DFT results

AlB2-type VB2 [P6/mmm] by r²SCAN => formation energy per atom -0.77 eV/atom; vs measured: formation enthalpy = -203.76 kJ/mol (298 K)
NaSb [No. 194] by PBE+D3(BJ) => formation energy per atom 0.38 eV/atom; vs measured: NaSb (P21/c): formation enthalpy = -66.2 kJ/mol
In$_{4}$PSb$_{2}$As [No. 6] by rSCAN => computed energy gap 0.00 eV
Rb2GeSnIBr5 [Pmmm] by GGA-PBEsol => mean atomic volume 36.1 Å³/atom
In2SiGeO7 [Cm], +0.8% uniaxial strain along [001] by GGA-PBEsol => mean atomic volume 12.5 Å³/atom
thortveitite-type In2Ge2O7 [C2/m], -1% uniaxial strain along [010] by HSE06@PBE => computed energy gap 3.76 eV; vs measured: unstrained In2Ge2O7 (C2/m): band gap = 4.43 eV
TiTe$_{2}$, freestanding sheet by r²SCAN (remark: without LO-TO splitting) => highest optical phonon frequency at Γ 269 cm^-1
Ta$_{3}$AlC$_{2}$ MAX phase, +1.2% (0001) biaxial strain by r²SCAN => strain along the (0001) plane normal -0.845 %